Ba3Zn2P4 in C2/m; DFT-r2SCAN; bulk modulus B$_0$: 49 GPa
Ge1 S1 Y2 in No. 166; DFT-r2SCAN; bulk modulus B$_0$: 75 GPa
SrPd2P2 in I4/mmm; DFT-r2SCAN; bulk modulus B$_0$: 112 GPa
O12 W1 Y6 in No. 148; r2SCAN+rVV10; bulk modulus B$_0$: 160 GPa